Simulation summary

compound, space group, case, theory, remark, surface energy σ [J/m2]
MoPtNi₂(100) surface, I4/mmm, t_film = 3.7 Å, DFT-PBEsol, -, 2.76
KCrS₂(101̄0) surface, P3̄m1, t_film = 12.4 Å, SCAN+rVV10, doubtful: it includes the strain energy of another functional's geometry, 0.63
Pt2Ag3, R-3m, "(10-11) surface, 4.8 Å film", MS-PBEl, doubtful: it includes the strain energy of another functional's geometry, 1.41
TaRhCoZn(100) surface, I4̄m2, t_film = 8.0 Å, DFT (r2SCAN), -, 2.59
Ba₂HfO₄(001) surface, I4/mmm, t_film = 13.3 Å, DFT (LDA), doubtful: it includes the strain energy of another functional's geometry, 0.78
MnSb₂(001) surface, Pa3̄, t_film = 6.5 Å, DFT (r2SCAN), doubtful, 0.38
PoGa₂Se₄(100) surface, I4/m, t_film = 11.3 Å, DFT (LDA), -, 0.45
K3ReH6, Fm-3m, "(110) surface, 9.0 Å film", MACE-MPA-0 (machine-learned potential), -, 0.28